DFT results

[LAK] ordered AgAl0.5Ga0.5O2 [No. 10] (remark: doubtful: it includes the strain energy of another functional's geometry): ΔH_mix relative to AgGaO2 (R-3m) and AgAlO2 (R-3m) = 7.702 meV/atom